DFT results

We ran r2SCAN on hexagonal ZnS in P6<sub>3</sub>mc, no. 186 (uniaxial [1-100] strain of +0.75%) and found that its mean transverse strain is -0.225 %.
We ran PBEsol on tetragonal UNCl in P4/nmm, no. 129 (uniaxial [001] strain of +2%) and found that its mean transverse strain is -0.403 %.